When Rh5Ni (space group P-3m1) is calculated with SevenNet-l3i5 (machine-learned potential), the compression modulus is 253 GPa.

When SrMg2As2O8 (space group P-3) is calculated with AM05 (remark: doubtful), the orientationally averaged effective hole mass (harmonic average) is 7.833 m_0.

We ran PBEsol on K2BiRuO6 (space group Fm-3m) (in the K2NbRuO6 lattice) and found that its electronic DOS in a window of about ±0.2 eV centered on the Fermi energy is 0.326 states/eV per atom, its spin polarisation of the electronic states near the Fermi level is 65.78 %, its polycrystalline shear modulus in the Voigt-Reuss-Hill approximation is 105.7 GPa, its Young's modulus E in the Hill approximation is 270.0 GPa, its C11 is 464.0 GPa and its C12 is 71.54 GPa.

We ran TM on Ca3Sb2P (space group P-62m) and found that its volume per atom is 29.0 A^3/atom.

When C (space group Fd-3m) is calculated with mBJ, the theoretical lowest direct bandgap is 6.668 eV. Measurements on it find a smallest direct gap of 7.12 eV (diamond, natural diamond, onset of direct absorption, optical absorption).

We ran r2SCAN on CrB-type YGe (space group Cmcm) and found that its electronic DOS in a window of about ±0.2 eV centered on the Fermi energy is 0.464 states/eV per atom, its average v_F is 5.108 10⁵ m/s, its polycrystalline shear modulus in the Voigt-Reuss-Hill approximation is 58.14 GPa, its Young's modulus E in the Hill approximation is 141.8 GPa, its Hill-averaged Poisson ratio is 0.220 and its longitudinal sound speed in the polycrystalline material is 5.238 km s⁻¹.

We ran SevenNet-l3i5 (machine-learned potential) on NbMn8Ni3 (space group P3m1) and found that its compression modulus is 258 GPa.

We ran rev-vdW-DF2 on BSe (space group Fmm2) and found that its orientationally averaged effective hole mass (harmonic average) is 0.636 m_0 and its median ħω of optical transitions is 5.835 eV.

We ran LDA on NiAuSn8 (space group C222) (-3% biaxial strain in the (001) plane) and found that its theoretical band gap E_g is 0.00 eV.

When La3SnN2 (space group I4/mmm) is calculated with SCAN (remark: doubtful: it includes the strain energy of another functional's geometry), the formation energy from the elements is -1.32 eV per atom.

We ran optB88-vdW on SnBi3O7 (space group C2221) (remark: doubtful: it includes the strain energy of another functional's geometry) and found that its formation energy from the elements is -1.39 eV per atom.

When hexagonal SrNiO3 (space group P63/mmc) is calculated with r2SCAN+rVV10, the formation energy from the elements is -2.00 eV per atom.

When NaAuS2 (space group C2/m) is calculated with MACE-MPA-0 (machine-learned potential), the compression modulus is 31 GPa.

We ran r2SCAN on Sr2Zn3Al (space group P-6m2) and found that its a-axis length is 4.538 Å, its c is 8.595 Å, its calculated density is 4.316 g/cm³, its average distance from each atom to its closest neighbor is 2.869 Å, its shortest Zn nearest-neighbour distance is 2.620 Å and its largest Zn–ligand distance in the first coordination shell is 2.620 Å.

We ran r2SCAN on Ru2AgNiAl4 (space group P4mm) and found that its calculated density is 7.252 g/cm³, its average distance from each atom to its closest neighbor is 2.554 Å, its a-axis length is 2.987 Å, its c is 12.24 Å and its Ag-site bond length averaged over the 14 nearest neighbours is 2.908 Å.

When InGa3Al4As8 (space group C2) (pressure: 1.5 GPa) is calculated with r2SCANh, the theoretical band gap E_g is 1.80 eV.

When CaMgHg2Zn3S7 (space group Cm) (pressure: 1 GPa) is calculated with r2SCAN, the volume per atom is 22.8 A^3/atom.

When Zr5Al3 (space group I4/mcm) (uniaxial [001] strain of -1.5%) is calculated with PBEsol, the volume per atom is 19.9 A^3/atom.

When InAlPAs (space group P3m1) (uniaxial [1-100] strain of +1.5%) is calculated with HSE06, the a-axis length is 4.112 Å, the c is 6.719 Å, the calculated density is 4.224 g/cm³, the average distance from each atom to its closest neighbor is 2.480 Å, the shortest As nearest-neighbour distance is 2.454 Å and the largest As–ligand distance in the first coordination shell is 2.577 Å.

When V3IrN (space group Pm-3m) (in the Fe3IrN lattice) is calculated with PBEsol, the average distance from each atom to its closest neighbor is 2.040 Å and the V-site bond length averaged over the 2 nearest neighbours is 1.883 Å.

We ran r2SCAN+D3(BJ) on Hf3SSeTe4 (space group P3m1) and found that its volume per atom is 28.3 A^3/atom.

When C6H11NSe5 (space group P1) (at 6 GPa) is calculated with r2SCAN+D3(BJ)-ATM, the orientationally averaged effective hole mass (harmonic average) is 1.674 m_0.

When TaPt2Se3Te3 (space group P3m1) is calculated with mBEEF (remark: doubtful: it includes the strain energy of another functional's geometry), the formation energy from the elements is -0.40 eV per atom.

When C6Al2Cl10N2S4 (space group P-1) (pressure: 2 GPa) is calculated with HSE06+D3(BJ) (remark: doubtful), the electron effective mass is 2.05 m_0.